First-principles data

HSE06 on r²SCAN geometries predicts that an O atom (bonded to 3 In and 1 Zn; 3.77 Å from the defect) at interstitial H (charge -1; as H on metal; nearest metals In at 1.9 Å, In at 2.1 Å, In at 2.8 Å, In at 2.8 Å and Zn at 2.9 Å) in a-InGaZnO₄ (low density, 4.75 g/cc) (remark: such values missed their lab check; a learned potential made the glass; the structure isn't a minimum in HSE06; usually not the lowest form at this charge) has a quadrupole coupling C_Q of ¹⁷O of 1.63 MHz.